- bare (111) face of copper, reaction Rh(acac)3 → C15H20O6Rh* + H* (by C-H scission; Rh(acac)3 = tris(acetylacetonato)rhodium), supercell area of 1.48 nm²: r²SCAN+rVV10 C–H separation at the saddle point for the bond that breaks 1.54 angstrom, lower bound on ν_imag of the transition state 1060 cm^-1, zero-point correction to the activation energy measured from the separated reactants -0.24 eV